compound & space group & case & lab value & method & remark & result \\
\hline
Mg-Hf-Pt-Bi compound MgHfPt$_{2}$Bi$_{2}$ & No. 43 & neutral Mg$_{\mathrm{Pt}}$, 24-atom cell, from the pure elements & - & HSE & doubtful: it includes the strain energy of another functional's geometry & formation energy 4.07 eV \\
rubidium thallium iodide RbTlI$_{2}$ & No. 166 & (10-10) surface plane, 5.8 Å film & - & r²SCAN & doubtful: a label or description may not fit the structure that was computed & valence band maximum below the vacuum level 5.59 eV \\
Ca-Ag-Ga compound CaAg$_{2}$Ga$_{2}$ & No. 129 & (100) surface plane, 6.4 Å film & - & HSE & - & calculated band-gap energy 0.00 eV \\
Zr3C2Si & P63/mmc & - & - & GGA-PBEsol & - & DOS within ~0.4 eV of E$_{F}$ 0.285 states/eV per atom \\
IrPt2 & P-3m1 & Fe substituting for Ir, 1 in 9 & - & GGA-PBEsol & - & DOS within ~0.4 eV of E$_{F}$ 1.309 states/eV per atom; degree of spin polarisation around E$_{F}$ 2.00 %; total spin magnetic moment of the cell 4.32 Bohr magnetons; largest single-site spin moment (m$_{max}$) 3.058 Bohr magnetons \\
barium aluminum selenide BaAl$_{2}$Se$_{4}$ & No. 66 & - & - & HSE & - & calculated band-gap energy 4.05 eV \\
Nb-Pt compound NbPt & No. 123 & neutral V$_{\mathrm{Pt}}$, 32-atom cell & - & r²SCAN & - & average outward breathing displacement of the defect's nearest neighbours -0.031 Å; maximum host-atom displacement Δr$_{max}$ 0.055 Å \\
scandium vanadium oxide Sc$_{2}$V$_{2}$O$_{7}$ & No. 12 & S$_{\mathrm{O}}$ (2-fold site), 7.14% S & - & r²SCAN & - & a-axis length 6.658 Å; cell parameter along the b axis 8.806 Å; lattice constant c 5.122 Å; average distance from the impurity site to the 2 nearest atoms 2.359 Å; volumetric strain based on volume per atom 4.631 % \\
NbSi$_{3}$C$_{4}$ & No. 6 & neutral C$_{\mathrm{Si}}$ (site 1 of 6), 32-atom cell & - & HISS & - & DOS within ~0.4 eV of E$_{F}$ 0.110 states/eV per atom \\
HgAg$_{2}$GeSTe$_{3}$ & No. 8 & P$_{\mathrm{S}}$, 1 in 4 & - & optPBE-vdW & - & calculated energy of the lowest unoccupied state relative to the highest occupied state 0.000 eV \\
ordered RuGe$_{0.125}$Si$_{0.875}$ & No. 123 & neutral V$_{\mathrm{Si}}$ (site 4 of 5), 32-atom cell, from the pure elements & - & HSE & doubtful: it includes the strain energy of another functional's geometry & formation energy 1.72 eV \\
InAgSeTe & No. 160 & - & - & HSE & doubtful: it includes the strain energy of another functional's geometry & ΔE$_{f}$ -0.36 eV atom⁻¹ \\
Mn23C6 & Fm-3m & Ti substituting for Mn (12-fold site), 1 in 23 & - & r²SCAN & doubtful & energy of substitution -0.48 eV \\
tetragonal yttrium dicarbide & No. 139 & - & - & WC & - & DOS within ~0.4 eV of E$_{F}$ 0.266 states/eV per atom \\
indium gallium aluminum nitride In$_{3}$GaAl$_{2}$N$_{6}$ & No. 5 & (100) surface plane, 9.9 Å film & - & HSEsol & - & calculated minimum direct band gap 2.058 eV \\
GaAlPSb & No. 6 & - & - & r²SCAN & - & average bond length from Ga to its 4 closest atoms 2.518 Å; average bond length from Al to its 4 closest atoms 2.522 Å \\
calcium vanadium germanide CaVGe$_{3}$ & No. 194 & - & - & v2-sregTM & - & DOS within ~0.2 eV of E$_{F}$ 0.396 states/eV per atom \\
ordered Ta$_{0.5}$Nb$_{0.5}$W(110) & No. 123 & 9.1 Å film & - & GGA-PBEsol & - & DOS within ~0.2 eV of E$_{F}$ 0.839 states/eV per atom \\
Mn-Co-Sn compound Mn$_{2}$CoSn & No. 216 & Ti$_{\mathrm{Mn}}$ (next to 4 Mn and 4 Sn), 1 in 16 & - & r2SCAN+rVV10 & doubtful: it includes the strain energy of another functional's geometry & energy of substitution 0.01 eV \\
SrCa2YPt & P4/mmm & - & - & r2SCAN+D3(BJ) & - & DOS within ~0.4 eV of E$_{F}$ 0.749 states/eV per atom \\
Al$_{4}$Ga$_{6}$ScYN$_{12}$ & No. 5 & - & - & RS-DDH & - & median optical transition energy 8.525 eV \\
thallium arsenic selenide & No. 160 & - & band gap 1.3 eV & GGA-PBEsol & - & calculated band-gap energy 0.28 eV \\
titanium indium nitride Ti$_{2}$InN & No. 166 & (11-20) surface plane, 4.6 Å film & - & DFT-LDA & - & DOS within ~0.2 eV of E$_{F}$ 0.540 states/eV per atom \\
anti-CdI2-type tantalum hemicarbide & - & - & - & HSEsol & - & DOS within ~0.4 eV of E$_{F}$ 0.199 states/eV per atom \\
Ni$_{8}$BC$_{3}$ & No. 89 & - & - & GGA-PBEsol & - & DOS within ~0.4 eV of E$_{F}$ 0.548 states/eV per atom; maximum zone-centre phonon frequency ω$_{max}$ of the modelled cell 548.9 cm^-1 \\
molybdenum vanadium sulfide MoVS$_{4}$ & - & two-dimensional (2D) nanosheet & - & DFT-LDA & - & DOS within ~0.4 eV of E$_{F}$ 0.527 states/eV per atom \\
Sr-Pd-Au compound Sr$_{3}$Pd$_{8}$Au & No. 12 & neutral Pd$_{\mathrm{Sr}}$ (16-fold site), 36-atom cell & - & r²SCAN & - & average outward breathing displacement of the defect's nearest neighbours -0.051 Å; maximum host-atom displacement Δr$_{max}$ 0.287 Å \\
Ruddlesden-Popper Ba2ZrO4 & I4/mmm & Sr substituting for Zr, 1 in 5 & - & MS-PBEl & - & total spin magnetic moment of the cell 2 Bohr magnetons; largest single-site spin moment (m$_{max}$) 0.376 Bohr magnetons \\
Sc5Sn3 & P63/mcm & neutral Sc vacancy (15-fold site), 32-atom cell, Sn-rich & - & r²SCAN & - & formation energy 1.71 eV \\
BiSeO3Cl & P212121 & neutral Se interstitial, 24-atom cell, from the pure elements & - & mBEEF & doubtful: it includes the strain energy of another functional's geometry & formation energy 1.81 eV \\
ThCr2Si2-type BaRh2As2 & I4/mmm & (101) surface, 3.8 Å film & - & GGA-PBEsol & - & workfunction 4.37 eV \\
BaSrPdAl & R3m & - & - & GGA-PBEsol & - & DOS within ~0.2 eV of E$_{F}$ 0.945 states/eV per atom; avg. Fermi velocity v$_{F}$ 3.206 10⁵ m/s; polycrystalline shear modulus in the Voigt-Reuss-Hill approximation 4.08 GPa; isotropic Young's modulus in the Voigt–Reuss–Hill (VRH) scheme 11.48 GPa; elastic stiffness constant C$_{11}$ 35.97 GPa; elastic stiffness constant C$_{12}$ 31.41 GPa \\